Computed values

Nb2CN (space group Cmmm), P4/mmm configuration; DFT (PBE); volume per atom: 11 A^3/atom
Sr2TiNbO6 (space group P4/mmm), biaxial ε_∥ = +0.5%, (001) plane; DFT (PBEsol); volume per atom: 13 A^3/atom
TiSi5N8 (space group R-3m); GFN1-xTB (tight binding); volume per atom: 9 A^3/atom
cubic Rb3Bi (space group Fm-3m), under uniaxial strain of -1.6% in the [110] direction; RPBE; volume per atom: 51 A^3/atom